Simulation summary

| formula | space group | theory | remark | highest zone-center phonon [cm-1] |
|---|---|---|---|---|
| magnesium potassium phosphate | No. 33 | r2SCAN+rVV10 | without LO-TO splitting | 1138 |